Crystal  System  Theory  Remark  EA [eV]
Sb2Te3  sheet  optB88-vdW  -  4.45
PbSe (lead selenide)  2D slab  PW91  -  3.27
BiSb3Se3Te3  2D slab, +2.4% in-plane biaxial strain  GGA-PBEsol  doubtful  4.76
SnO  sheet, +2.4% uniaxial strain in its plane, at right angles to a shortest lattice vector  RPBE  -  2.29
Sb2S3  sheet, -2% biaxial strain in its plane  GGA-PBE  -  4.68
MoS2 (molybdenum disulfide)  2D slab, fixed MoSe2 cell  GGA-PBEsol  -  4.79
InGe2SbS5  2D slab, +3.6% in-plane biaxial strain  LDA  doubtful  5.39
ordered WTe1.5S0.5  2D slab, +1.5% in-plane biaxial strain  HSE  doubtful  3.82
ordered Sb2Se1.5Te1.5  2D slab  GGA-PBE  -  4.82
PbO (lead(II) oxide)  2D slab  PW91  -  2.13
GaTe (gallium telluride)  2D slab  HSEsol  -  3.59
PtZrS2Se2  2D slab  revPBE  doubtful  4.67